First-principles data

Q: What does PBEsol give for a neutral rhodium antisite on the aluminum site in Mg2Rh2Al in P4/mbm, no. 127 (cell size N_atoms = 40)?
A: The density of states N(E) averaged over approximately EF ± 0.4 eV is 0.351 states/eV per atom.

Q: What does PET-MAD-S 1.6 (machine-learned potential) give for GaMgBi2 in P4/mmm, no. 123 (remark: doubtful: the cell and its end members may not have kept one structure)?
A: The ΔE_mix vs. Pm-3m GaBi3 and Pm-3m GaMg3 is -67.24 meV atom⁻¹.

Task: estimate the r2SCAN result for a zirconium substitutional on titanium in Ti2InS in R-3m, no. 166 (1 out of 14).
Answer: lattice parameter a 3.420 Å, cell length c 21.33 Å, doped-site bond distance d_avg, averaged over the 3 nearest neighbours 2.521 Å and volume change per atom 1.300 %

Q: What does r2SCAN give for Zr6FeZn in C2/m, no. 12?
A: The density of states N(E) averaged over approximately EF ± 0.4 eV is 0.974 states/eV per atom, the degree of spin polarisation around EF is -6.60 % and the highest spin magnetic moment among all atomic sites is 2.052 μ_B.